Computed values

## the reaction WOCl4* + SiCl3* → WOCl3* + SiCl4* on Si-terminated tetragonal WSi2(112)
harmonic transition-state theory on optB88-vdW//rev-vdW-DF2 results
remark: the same calculation in rev-vdW-DF2 missed its lab check on barriers; a lower path, on which other bonds change too, may exist; the barrier may be far too high, as the path may not begin at the reactant's lowest pose; further bonds break past the saddle
base-10 logarithm of the per-site forward rate constant in s⁻¹ at 200 °C and unit coverages: -14.1
base-10 logarithm of the per-site forward rate constant in s⁻¹ at 300 °C and unit coverages: -9.4
base-10 logarithm of the per-site forward rate constant in s⁻¹ at 400 °C and unit coverages: -6.1